Simulation summary

* the reaction SiHF3* → SiF3* + H* on Mo(111): harmonic transition-state theory on RPBE//rev-vdW-DF2 (remark: it probably has a faster way to split; no saddle was found on the path) log10 of the backward rate constant in s⁻¹ (300 °C, per site at unit coverages) 0.4, log10 of the reaction probability per collision from the gas (300 °C) -3.6
* O$_3$* → O$_2$* + O* on Cp-precovered Ru(0001) (1.9 Cp/nm²), lateral cell area: 1.59 nm²: harmonic transition-state theory on RPBE//rev-vdW-DF2 (remark: an adsorbed state may be short-lived; no saddle, as the path falls straight to the products; may be too fast, as any rise to the separated fragments isn't counted; a reactant or product has no intact minimum) log10 of the backward rate constant in s⁻¹ (300 °C, per site at unit coverages) -11.4
* H loss from CHCHCHCHCHC* to give CHCHCCHCHC* and H* on Si-terminated C49-TiSi$_2$(021) (a axis shortest, b axis longest): harmonic transition-state theory on optB88-vdW//rev-vdW-DF2 (remark: the same calculation in rev-vdW-DF2 missed its lab check on barriers; the surface itself rearranges; the barrier may be far too high, as the path may not begin at the reactant's lowest pose) log10 of the backward rate constant in s⁻¹ (300 °C, per site at unit coverages) 2.5
* loss of one I atom from adsorbed SiFI3 to the surface, forming SiFI2* and I*, on Si-terminated MoSi2(112) in the tetragonal phase: harmonic transition-state theory on RPBE//rev-vdW-DF2 log10 of the backward rate constant in s⁻¹ (300 °C, per site at unit coverages) 8.4, log10 of the reaction probability per collision from the gas (300 °C) 0.0